compound  symmetry  method  result
Mn2Nb2O7 (manganese niobium oxide)  C2/m  HSE06  computed smallest direct gap 3.71 eV
HfNi4Cu intermetallic  F-43m  r2SCAN  stiffness coefficient c11 310 GPa; stiffness coefficient c12 148 GPa; stiffness coefficient c44 104 GPa